| Crystal | Symmetry | Case | Method | Remark | Result | lab value |
|---|---|---|---|---|---|---|
| MgCd2ZnS4 | I-42m | neutral Cd vacancy, Cd-rich | r2SCAN+rVV10 | - | defect formation energy 4.46 eV | - |
| Ni2VAl | Fm-3m | - | r2SCAN | - | modulus of elasticity in shear 65 GPa; modulus of elasticity 176 GPa | - |
| 4H-tin diselenide | - | - | G0W0 with spin-orbit coupling | - | computed Eg 0.87 eV | SnSe2 (phase not stated): band gap = 1.0 eV (indirect, bulk) |
| AuNb2Se6 | C2/m, #12 | - | r2SCAN+rVV10 | - | magnetization M 0.00 μB/atom | - |
| Cu2ZnSiSe2S2 | C2, #5 | - | r2SCAN+rVV10 | - | ΔHf -0.57 eV/atom | - |
| pyrochlore lutetium titanate | Fd-3m, #227 | - | r2SCAN+rVV10 | - | volumetric mass density 7.44 g/cm^3; energy relative to competing phases 18 meV per atom; cohesive energy Ec 7.18 eV/atom | density = 7290 kg/m³ |
| Cs3FeO3 | P21/c | - | HSE06 | - | maximum magnetic moment on an individual atom 3.70 Bohr magnetons; magnetization 0.00 T; energetic preference for ferromagnetism over the lowest-lying alternative ordering -40 meV per magnetic atom | - |
| double perovskite Ca2LuNbO6 | - | - | r2SCAN | - | formation energy of a surface O vacancy 6.00 eV | - |
| RbBS2 | R-3c | - | r2SCAN+rVV10 | - | volumetric mass density 2.51 g/cm^3; energy relative to competing phases -36 meV per atom; cohesive energy Ec 4.32 eV/atom | - |
| RhTa3S6 | P6322, #182 | - | a learned potential, on slabs that it relaxed and DFT didn't | - | area-weighted surface energy of the Wulff shape (MLIP-relaxed slabs, no DFT relaxation) 1.34 J m-2; relative area of the predominant {hkl} family on the equilibrium crystal shape (ECS), from MLIP-optimized slabs without DFT reoptimization 23 %; equilibrium morphology flatness from MLFF-optimised slabs without DFT re-optimisation 1.6; equilibrium crystal shape (ECS) elongation from MLFF-relaxed slabs without DFT relaxation 1; Wulff shape sphericity (MLIP-relaxed slabs, no DFT relaxation) 0.94 | - |
| Zn2Ti3O8 | P63mc, #186 | Ag interstitial defect (Ag_i) | the study of a defect (r2SCAN, against HSE06's band edges) | - | E_f(defect) at EF = (EV + EC)/2 for the most favorable chemical potentials 2.02 eV; Ag_i formation energy (EF at midgap, elemental Ag reference) 2.02 eV | - |
| CdZn4Se5 | R3m, #160 | - | HSE06 | or more | largest principal hole effective mass (HSE06) 50 m_0 | - |
| CdZn2S3 | Cmc21, #36 | - | r2SCAN | - | magnetization M 0.00 μB/atom | - |
| CsSnSbTe3 | P3m1, #156 | - | HSE06 | - | computed minimum direct band gap 0.93 eV; computed band gap with SOC 0.53 eV | - |
| Cu6FeTiSe8(112) | P-42m, #111 | - | r2SCAN | - | γ_surf 0.48 J m-2 | - |
| Ba15MoP48 | P1, #1 | - | r2SCAN+rVV10 | - | volumetric mass density 3.83 g/cm^3; energy relative to competing phases 78 meV per atom; cohesive energy Ec 4.02 eV/atom | - |